Computed values

scalar-relativistic MP2 gives an isolated pair of neutral Ne and Hf atoms (lowest electronic state found, spin-unrestricted) (remark: less sure, as one determinant describes the pair poorly; unlike r2SCAN's) a 2M_S at R = 0.9 Å of 2.
r2SCAN with semicore states gives an O atom (bonded to 3 In and 1 Zn at 2.06 to 2.23 Å) in non-crystalline In–Ga–Zn oxide with [In]:[Ga]:[Zn] = 5:1:6 (defect-free, quenched sample 1) (remark: such values missed their lab check; a learned potential made the glass) a ¹⁷O NMR quadrupolar coupling parameter C_Q of 2.34 MHz.
r2SCAN (VASP) gives Si on Ga's site at the intrinsic stacking fault on (111) in GaP (F-43m) (charge +1) (remark: not checked against measurements; uncertain by about 0.005 eV from the potential step across the fault) a dopant segregation energy at the site closest to the fault plane, taken from the side of the polar fault with the lower dopant energy, negative values meaning segregation is favored of 0.005 eV and a minimum segregation energy over sites near the planar fault, for the side of the polar fault on which the defect has the lower energy, negative if bound to the fault of -0.010 eV.
TASK on r2SCAN geometries gives the P42/mnm phase of SnO₂ in which hafnium substitutes for 3.12% of the tin atoms (8.6×10²⁰ dopants per cm³) (periodic array of neutral dopants, at the undoped r2SCAN lattice, no spin-orbit coupling) (remark: not checked against measurements) a doped-to-undoped conduction band velocity ratio at the filling level for one electron per dopant, corrected for supercell band folding of 0.98, a Bloch character of the unfolded conduction band at the filling level for one electron per dopant atom of 97 %, a contribution of hafnium orbitals to the conduction band at the hypothetical Fermi surface for one electron per dopant of 0.4 % and a projected weight of the undoped conduction band on the atom to be replaced, at the level one electron per dopant would reach of 1.7 %.
ωB97M-V//ωB97X-D3(BJ) predicts that the OH⁻ + HfCl₂(OH) fragmentation channel of gas-phase HfCl₂(OH)₂⁻ (remark: not checked against measurements) has an E_diss at 0 K of 4.24 eV.
r2SCAN + Landauer transport predicts that Zn at the Σ11 (113)[1-10] STGB in fcc Cu (substituting for Cu, 3.14 solute atoms per nm²) (remark: this method missed its lab check on pure metals' clean boundaries; may not be converged) has an added area-specific resistance vs. the undoped boundary of 0.0131 fΩ m², a resistance-area product of 0.0781 fΩ m², a mean electron reflection probability of 8.14 % and a G/A (Landauer) of 1.042 ×10¹⁵ S/m².
scalar-relativistic Hartree-Fock predicts that an isolated neutral O–Si atom pair (lowest electronic state found, relative to the separate atoms) (remark: not checked against measurements) has an interatomic potential at 0.35 Å of 790.8 eV, an interatomic potential at 0.4 Å of 557.4 eV, an interatomic potential at 0.45 Å of 403.9 eV, an interatomic potential at 0.5 Å of 300.8 eV, an interatomic potential at 0.6 Å of 180.0 eV and an interatomic potential at 0.7 Å of 116.4 eV.
r2SCAN+rVV10 gives a polar o-phase (Pca21) HfO₂ (011) film with 8 layers of metal ions and vacuum on both sides (polar axis c, 1×2 cell, with 3 × (F⁻ added on the positive face and O replaced by F on the negative face) per 74 Å² cell) (remark: not checked against measurements; it may have no barrier to the lower form; only metastable) an average metal–oxygen bond distance for O bonded to 3 cations at the negatively poled surface of 2.10 angstrom and an average net Bader charge of O with 3 cation neighbors at the P− surface of -1.30 e.
optB88-vdW//rev-vdW-DF2 gives COH adsorbed on Ru(0001) with an O precoverage of 9.8 nm⁻² (1.02 nm² cell) (remark: the same calculation in rev-vdW-DF2 missed its lab check on clean surfaces) an energy of formation from CH₄(g), H₂O(g) and H₂(g) of 1.32 eV and a ΔΔE_ads vs. clean surface (positive = weaker binding) of 0.44 eV.
r2SCAN meta-GGA predicts that a Ga atom (neighbours O at 1.81, 1.86, 1.87 and 1.89 Å; nearest metal Ga at 2.93 Å; 4.45 Å from the defect) at an O vacancy (charge +1; the missing O was bonded to 3 Ga; nearest metals Ga at 1.7 Å, Ga at 1.7 Å, Ga at 2.5 Å, Ga at 3.1 Å and Ga at 3.1 Å) in non-crystalline Ga₂O₃ (remark: not checked against measurements; a learned potential made the glass; this method's Ga and In couplings were 30 to 70% too small in two measured radicals; the isotropic part lacks core polarization; this form is never the stable one in HSE06) has an isotropic ⁶⁹Ga hyperfine interaction A_iso of 55.3 MHz, a smallest-magnitude ⁶⁹Ga A-tensor principal value of 53.9 MHz, an intermediate-magnitude ⁶⁹Ga A-tensor principal component of 54.1 MHz and a largest-magnitude ⁶⁹Ga A-tensor principal component of 57.9 MHz.
harmonic transition-state theory on RPBE//rev-vdW-DF2 gives the reaction MoO2NCl* → MoO2N* + Cl* on Mo/N-terminated β-Mo2N(001) a lg(k_fwd/s⁻¹) at 200 °C of 11.6, a lg(k_fwd/s⁻¹) at 300 °C of 11.8, a lg(k_fwd/s⁻¹) at 400 °C of 12.0 and a log10 of the site-normalized backward rate constant in s⁻¹ at unit coverages, 300 °C of 10.1.
RPBE//r2SCAN+rVV10 predicts that the reaction Ga(CH3)2* + F* + Al(CH3)3(g) → Ga(CH3)3* + AlF(CH3)2(g) at a top Ga atom (originally bonded to 5 F) on GaF₃ in the amorphous phase (1.39 nm² cell) (remark: not checked against measurements; a state may be metastable; one site of one small amorphous model) has a reaction energy of the ligand's uptake of -1.18 eV.
RPBE//rev-vdW-DF2 predicts that the elementary step MoO₂Cl₂* → MoOCl₂* + O* on CH₃-covered Mo(110) with 7.1 preadsorbed CH₃ per nm² (1.12 nm² cell) (remark: the saddle has no imaginary mode on a rigid slab) has a reaction barrier measured from the adsorbed reactant of 0.01 eV, a transition-state energy relative to the gas-phase reactant of -0.11 eV and an E_TS(covered) − E_TS(clean), both relative to the gas phase of 2.70 eV.
scalar-relativistic r2SCAN gives an isolated neutral Ti–Au atom pair (lowest electronic state found, relative to the separate atoms) (remark: not checked against measurements; r2SCAN's free Ti atom has a configuration that isn't the lowest in CCSD(T)) an interatomic potential at 1 Å of 155.1 eV, an interatomic potential at 1.1 Å of 97.12 eV, an interatomic potential at 1.2 Å of 61.16 eV, an interatomic potential at 1.3 Å of 38.67 eV, an interatomic potential at 1.4 Å of 24.14 eV and an interatomic potential at 1.5 Å of 14.82 eV.
r2SCAN+rVV10 gives wurtzite-phase AlN ((0001) film at -2% biaxial strain, single domain) (remark: not checked against measurements) an elastic stiffness C11 of 448 GPa, an elastic stiffness C12 of 172 GPa, an elastic stiffness C13 of 110 GPa, an elastic stiffness C33 of 444 GPa and an elastic stiffness C44 of 114 GPa.
scalar-relativistic MP2 predicts that an isolated pair of neutral K and Xe atoms (lowest electronic state found, relative to the separate atoms) (remark: not checked against measurements) has an interatomic potential at 2.6 Å of 1.359 eV, an interatomic potential at 2.8 Å of 0.719 eV, an interatomic potential at 3 Å of 0.387 eV, an interatomic potential at 3.25 Å of 0.189 eV, an interatomic potential at 3.5 Å of 0.100 eV and an interatomic potential at 3.75 Å of 0.056 eV.